First-principles data

| Crystal | System | Method | Remark | Shortest bond from adsorbate Ir to surface Ir [Å] | Shortest bond from adsorbate C to surface Ir [Å] | Shortest bond from adsorbate O to surface Ir [Å] | Longest Ir-C bond length within the adsorbate [Å] | Longest C-O bond length within the adsorbate [Å] | Longest C-C bond length within the adsorbate [Å] |
|---|---|---|---|---|---|---|---|---|---|
| Ir(hfac)(CO)2 adsorbed on Ir(211) | hfac: hexafluoroacetylacetonate | rev-vdW-DF2 | some starts fell apart, so it may be short-lived | 2.71 | 2.00 | 1.99 | 2.09 | 1.35 | 1.56 |